LiSn2SeS3 in R-3m / DFT (r2SCAN) / ε2^inter(3 eV): 4.6 / ε2^inter(5 eV): 9.8
tetragonal PdRhBaSi2 in I-4m2 / DFT (r2SCAN) / unscreened Drude plasma energy: 4.01 eV / minimum unscreened plasma energy over polarizations: 2.99 eV / energy of the lowest plasmon mode: 11.66 eV / −ε1/ε2 at 633 nm: 0.54 / fraction of incident sunlight absorbed by an opaque specimen: 46 % / light transmittance τv of a 10 nm layer: 42 %